Within r2SCAN shifted to the HSE06 gap, In2GeF6 in #164 is found to have a photon energy hν at the 1 per micron onset of direct absorption of 4.67 eV, a theoretical absorption threshold measured from the band-gap energy of 0.16 eV, a photon energy hν at the 10 per micron onset of direct absorption of 4.86 eV, a direct optical absorption coefficient α at λ = 589 nm of 0.00 per μm and an ideal solar conversion efficiency of a 0.5 micron thick PV cell without phonon-assisted absorption of 0.0 %.
EuICl in #62 was studied in r2SCAN+rVV10 shifted to the HSE06 gap, where its photon energy hν at the 1 per micron onset of direct absorption equals 3.28 eV, its theoretical absorption threshold measured from the band-gap energy equals 0.17 eV, its photon energy hν at the 10 per micron onset of direct absorption equals 4.12 eV, its direct optical absorption coefficient α at λ = 589 nm equals 0.00 per μm and its ideal solar conversion efficiency of a 0.5 micron thick PV cell without phonon-assisted absorption equals 2.2 %.
YIn4Br7 in #12 was studied in r2SCAN+rVV10 shifted to the HSE06 gap, where its photon energy hν at the 1 per micron onset of direct absorption equals 2.97 eV, its theoretical absorption threshold measured from the band-gap energy equals 0.37 eV, its photon energy hν at the 10 per micron onset of direct absorption equals 3.11 eV, its direct optical absorption coefficient α at λ = 589 nm equals 0.00 per μm and its ideal solar conversion efficiency of a 0.5 micron thick PV cell without phonon-assisted absorption equals 4.2 %.
C20H13NO2 in #4 was studied in r2SCAN+rVV10 shifted to the HSE06 gap, where its photon energy hν at the 1 per micron onset of direct absorption equals 2.88 eV, its theoretical absorption threshold measured from the band-gap energy equals 0.12 eV, its photon energy hν at the 10 per micron onset of direct absorption equals 2.88 eV, its direct optical absorption coefficient α at λ = 589 nm equals 0.00 per μm and its ideal solar conversion efficiency of a 0.5 micron thick PV cell without phonon-assisted absorption equals 5.8 %.
Within r2SCAN shifted to the HSE06 gap, PbFCl-type strontium fluorobromide is found to have a photon energy hν at the 1 per micron onset of direct absorption of 6.65 eV, a theoretical absorption threshold measured from the band-gap energy of 0.18 eV, a photon energy hν at the 10 per micron onset of direct absorption of 7.20 eV, a direct optical absorption coefficient α at λ = 589 nm of 0.00 per μm and an ideal solar conversion efficiency of a 0.5 micron thick PV cell without phonon-assisted absorption of 0.0 %.
Within r2SCAN+rVV10 shifted to the HSE06 gap, C12H20N2O6 in #2 is found to have a photon energy hν at the 1 per micron onset of direct absorption of 6.23 eV, a theoretical absorption threshold measured from the band-gap energy of 0.08 eV, a photon energy hν at the 10 per micron onset of direct absorption of 6.36 eV, a direct optical absorption coefficient α at λ = 589 nm of 0.00 per μm and an ideal solar conversion efficiency of a 0.5 micron thick PV cell without phonon-assisted absorption of 0.0 %.
UO2Br2·3H2O in #14 was studied in r2SCAN shifted to the HSE06 gap+SOC, where its photon energy hν at the 1 per micron onset of direct absorption equals 3.09 eV, its theoretical absorption threshold measured from the band-gap energy equals 0.02 eV, its photon energy hν at the 10 per micron onset of direct absorption equals 3.14 eV, its direct optical absorption coefficient α at λ = 589 nm equals 0.00 per μm and its ideal solar conversion efficiency of a 0.5 micron thick PV cell without phonon-assisted absorption equals 3.6 %.
Cd3(BO3)(PO4) in #33 was studied in r2SCAN shifted to the HSE06 gap, where its photon energy hν at the 1 per micron onset of direct absorption equals 4.91 eV, its theoretical absorption threshold measured from the band-gap energy equals 1.00 eV, its photon energy hν at the 10 per micron onset of direct absorption equals 5.99 eV, its direct optical absorption coefficient α at λ = 589 nm equals 0.00 per μm and its ideal solar conversion efficiency of a 0.5 micron thick PV cell without phonon-assisted absorption equals 0.0 %.
GdAt3 in #148 was studied in r2SCAN+rVV10 shifted to the HSE06 gap, where its photon energy hν at the 1 per micron onset of direct absorption equals 3.58 eV, its theoretical absorption threshold measured from the band-gap energy equals 0.46 eV, its photon energy hν at the 10 per micron onset of direct absorption equals 4.33 eV, its direct optical absorption coefficient α at λ = 589 nm equals 0.00 per μm and its ideal solar conversion efficiency of a 0.5 micron thick PV cell without phonon-assisted absorption equals 0.9 %.
C17H11NO4 in P-1 was studied in r2SCAN+rVV10 shifted to the HSE06 gap, where its photon energy hν at the 1 per micron onset of direct absorption equals 4.06 eV, its theoretical absorption threshold measured from the band-gap energy equals 0.07 eV, its photon energy hν at the 10 per micron onset of direct absorption equals 4.35 eV, its direct optical absorption coefficient α at λ = 589 nm equals 0.00 per μm and its ideal solar conversion efficiency of a 0.5 micron thick PV cell without phonon-assisted absorption equals 0.0 %.
Ce3NbO4S3 in #55 was studied in r2SCAN shifted to the HSE06 gap, where its photon energy hν at the 1 per micron onset of direct absorption equals 2.96 eV, its theoretical absorption threshold measured from the band-gap energy equals 0.20 eV, its photon energy hν at the 10 per micron onset of direct absorption equals 3.07 eV, its direct optical absorption coefficient α at λ = 589 nm equals 0.00 per μm and its ideal solar conversion efficiency of a 0.5 micron thick PV cell without phonon-assisted absorption equals 5.4 %.
La4Zn3O9 in #62 was studied in r2SCAN shifted to the HSE06 gap, where its photon energy hν at the 1 per micron onset of direct absorption equals 4.62 eV, its theoretical absorption threshold measured from the band-gap energy equals 1.18 eV, its photon energy hν at the 10 per micron onset of direct absorption equals 5.59 eV, its direct optical absorption coefficient α at λ = 589 nm equals 0.00 per μm and its ideal solar conversion efficiency of a 0.5 micron thick PV cell without phonon-assisted absorption equals 0.1 %.
C26H30Cu2N4O10 in #2 was studied in r2SCAN+rVV10 shifted to the HSE06 gap, where its photon energy hν at the 1 per micron onset of direct absorption equals 4.38 eV, its theoretical absorption threshold measured from the band-gap energy equals 0.38 eV, its photon energy hν at the 10 per micron onset of direct absorption equals 5.06 eV, its direct optical absorption coefficient α at λ = 589 nm equals 0.00 per μm and its ideal solar conversion efficiency of a 0.5 micron thick PV cell without phonon-assisted absorption equals 0.0 %.
Within r2SCAN shifted to the HSE06 gap, CsMoO2(NO3)3 in C2 is found to have a photon energy hν at the 1 per micron onset of direct absorption of 4.47 eV, a theoretical absorption threshold measured from the band-gap energy of 0.05 eV, a photon energy hν at the 10 per micron onset of direct absorption of 5.59 eV, a direct optical absorption coefficient α at λ = 589 nm of 0.00 per μm and an ideal solar conversion efficiency of a 0.5 micron thick PV cell without phonon-assisted absorption of 0.0 %.
NaCu(IO3)3 in P-1 was studied in r2SCAN shifted to the HSE06 gap, where its photon energy hν at the 1 per micron onset of direct absorption equals 3.97 eV, its theoretical absorption threshold measured from the band-gap energy equals 0.31 eV, its photon energy hν at the 10 per micron onset of direct absorption equals 5.49 eV, its direct optical absorption coefficient α at λ = 589 nm equals 0.00 per μm and its ideal solar conversion efficiency of a 0.5 micron thick PV cell without phonon-assisted absorption equals 0.0 %.
Within r2SCAN+rVV10 shifted to the HSE06 gap, CsRbCu2ZrSe4 in P2 is found to have a photon energy hν at the 1 per micron onset of direct absorption of 3.02 eV, a theoretical absorption threshold measured from the band-gap energy of 0.38 eV, a photon energy hν at the 10 per micron onset of direct absorption of 3.50 eV, a direct optical absorption coefficient α at λ = 589 nm of 0.00 per μm and an ideal solar conversion efficiency of a 0.5 micron thick PV cell without phonon-assisted absorption of 3.7 %.
Within r2SCAN shifted to the HSE06 gap, Na4SmDy3S8 in #166 (remark: 4f levels left out) is found to have a photon energy hν at the 1 per micron onset of direct absorption of 3.90 eV, a theoretical absorption threshold measured from the band-gap energy of 0.73 eV, a photon energy hν at the 10 per micron onset of direct absorption of 3.98 eV, a direct optical absorption coefficient α at λ = 589 nm of 0.00 per μm and an ideal solar conversion efficiency of a 0.5 micron thick PV cell without phonon-assisted absorption of 0.3 %.
Mg2(AsO4)F in #9 was studied in r2SCAN shifted to the HSE06 gap, where its photon energy hν at the 1 per micron onset of direct absorption equals 6.26 eV, its theoretical absorption threshold measured from the band-gap energy equals 0.21 eV, its photon energy hν at the 10 per micron onset of direct absorption equals 7.14 eV, its direct optical absorption coefficient α at λ = 589 nm equals 0.00 per μm and its ideal solar conversion efficiency of a 0.5 micron thick PV cell without phonon-assisted absorption equals 0.0 %.
Rb2NaBiCl6 in #14 was studied in r2SCAN shifted to the HSE06 gap+SOC, where its photon energy hν at the 1 per micron onset of direct absorption equals 3.84 eV, its theoretical absorption threshold measured from the band-gap energy equals 0.02 eV, its photon energy hν at the 10 per micron onset of direct absorption equals 3.94 eV, its direct optical absorption coefficient α at λ = 589 nm equals 0.00 per μm and its ideal solar conversion efficiency of a 0.5 micron thick PV cell without phonon-assisted absorption equals 0.2 %.
ZrO2 in Pnma was studied in r2SCAN shifted to the HSE06 gap, where its photon energy hν at the 1 per micron onset of direct absorption equals 5.81 eV, its theoretical absorption threshold measured from the band-gap energy equals 0.29 eV, its photon energy hν at the 10 per micron onset of direct absorption equals 6.11 eV, its direct optical absorption coefficient α at λ = 589 nm equals 0.00 per μm and its ideal solar conversion efficiency of a 0.5 micron thick PV cell without phonon-assisted absorption equals 0.0 %.
Within r2SCAN shifted to the HSE06 gap+SOC, LiAgPbBr4 in #74 is found to have a photon energy hν at the 1 per micron onset of direct absorption of 3.45 eV, a theoretical absorption threshold measured from the band-gap energy of 0.13 eV, a photon energy hν at the 10 per micron onset of direct absorption of 3.60 eV, a direct optical absorption coefficient α at λ = 589 nm of 0.00 per μm and an ideal solar conversion efficiency of a 0.5 micron thick PV cell without phonon-assisted absorption of 1.4 %.
TlTbMgBr6 in P-31c was studied in r2SCAN+rVV10 shifted to the HSE06 gap (remark: 4f levels left out), where its photon energy hν at the 1 per micron onset of direct absorption equals 4.82 eV, its theoretical absorption threshold measured from the band-gap energy equals 0.35 eV, its photon energy hν at the 10 per micron onset of direct absorption equals 4.97 eV, its direct optical absorption coefficient α at λ = 589 nm equals 0.00 per μm and its ideal solar conversion efficiency of a 0.5 micron thick PV cell without phonon-assisted absorption equals 0.0 %.
Within r2SCAN+rVV10 shifted to the HSE06 gap, CsLi2BaCl5 in #123 is found to have a photon energy hν at the 1 per micron onset of direct absorption of 6.50 eV, a theoretical absorption threshold measured from the band-gap energy of 0.15 eV, a photon energy hν at the 10 per micron onset of direct absorption of 7.49 eV, a direct optical absorption coefficient α at λ = 589 nm of 0.00 per μm and an ideal solar conversion efficiency of a 0.5 micron thick PV cell without phonon-assisted absorption of 0.0 %.
Sr3CaCl4F4 in P4mm was studied in r2SCAN shifted to the HSE06 gap, where its photon energy hν at the 1 per micron onset of direct absorption equals 7.77 eV, its theoretical absorption threshold measured from the band-gap energy equals 0.62 eV, its photon energy hν at the 10 per micron onset of direct absorption equals 8.23 eV, its direct optical absorption coefficient α at λ = 589 nm equals 0.00 per μm and its ideal solar conversion efficiency of a 0.5 micron thick PV cell without phonon-assisted absorption equals 0.0 %.
Na3TlF6 in R-3 was studied in r2SCAN shifted to the HSE06 gap, where its photon energy hν at the 1 per micron onset of direct absorption equals 6.06 eV, its theoretical absorption threshold measured from the band-gap energy equals 0.47 eV, its photon energy hν at the 10 per micron onset of direct absorption equals 6.38 eV, its direct optical absorption coefficient α at λ = 589 nm equals 0.00 per μm and its ideal solar conversion efficiency of a 0.5 micron thick PV cell without phonon-assisted absorption equals 0.0 %.
Within r2SCAN+rVV10 shifted to the HSE06 gap, C9H14CdN3NaO10 in P-1 is found to have a photon energy hν at the 1 per micron onset of direct absorption of 6.38 eV, a theoretical absorption threshold measured from the band-gap energy of 0.10 eV, a photon energy hν at the 10 per micron onset of direct absorption of 6.48 eV, a direct optical absorption coefficient α at λ = 589 nm of 0.00 per μm and an ideal solar conversion efficiency of a 0.5 micron thick PV cell without phonon-assisted absorption of 0.0 %.
Within r2SCAN shifted to the HSE06 gap, PbHf(AsO4)2 in C2/m is found to have a photon energy hν at the 1 per micron onset of direct absorption of 5.61 eV, a theoretical absorption threshold measured from the band-gap energy of 0.29 eV, a photon energy hν at the 10 per micron onset of direct absorption of 5.86 eV, a direct optical absorption coefficient α at λ = 589 nm of 0.00 per μm and an ideal solar conversion efficiency of a 0.5 micron thick PV cell without phonon-assisted absorption of 0.0 %.
CsPb(BF4)3 in #8 was studied in r2SCAN shifted to the HSE06 gap, where its photon energy hν at the 1 per micron onset of direct absorption equals 8.54 eV, its theoretical absorption threshold measured from the band-gap energy equals 0.00 eV, its photon energy hν at the 10 per micron onset of direct absorption equals 8.55 eV, its direct optical absorption coefficient α at λ = 589 nm equals 0.00 per μm and its ideal solar conversion efficiency of a 0.5 micron thick PV cell without phonon-assisted absorption equals 0.0 %.
Within r2SCAN shifted to the HSE06 gap, SrSc2F8 in #12 is found to have a photon energy hν at the 1 per micron onset of direct absorption of 8.32 eV, a theoretical absorption threshold measured from the band-gap energy of 0.21 eV, a photon energy hν at the 10 per micron onset of direct absorption of 8.90 eV, a direct optical absorption coefficient α at λ = 589 nm of 0.00 per μm and an ideal solar conversion efficiency of a 0.5 micron thick PV cell without phonon-assisted absorption of 0.0 %.
Within r2SCAN+rVV10 shifted to the HSE06 gap, CaSb2O4 in #12 is found to have a photon energy hν at the 1 per micron onset of direct absorption of 4.02 eV, a theoretical absorption threshold measured from the band-gap energy of 0.35 eV, a photon energy hν at the 10 per micron onset of direct absorption of 4.27 eV, a direct optical absorption coefficient α at λ = 589 nm of 0.00 per μm and an ideal solar conversion efficiency of a 0.5 micron thick PV cell without phonon-assisted absorption of 0.0 %.
KBiP4O12 in #14 was studied in r2SCAN shifted to the HSE06 gap+SOC, where its photon energy hν at the 1 per micron onset of direct absorption equals 5.38 eV, its theoretical absorption threshold measured from the band-gap energy equals 0.03 eV, its photon energy hν at the 10 per micron onset of direct absorption equals 5.41 eV, its direct optical absorption coefficient α at λ = 589 nm equals 0.00 per μm and its ideal solar conversion efficiency of a 0.5 micron thick PV cell without phonon-assisted absorption equals 0.0 %.
C16H19NO3 in #2 was studied in r2SCAN+rVV10 shifted to the HSE06 gap, where its photon energy hν at the 1 per micron onset of direct absorption equals 4.86 eV, its theoretical absorption threshold measured from the band-gap energy equals 0.06 eV, its photon energy hν at the 10 per micron onset of direct absorption equals 4.88 eV, its direct optical absorption coefficient α at λ = 589 nm equals 0.00 per μm and its ideal solar conversion efficiency of a 0.5 micron thick PV cell without phonon-assisted absorption equals 0.0 %.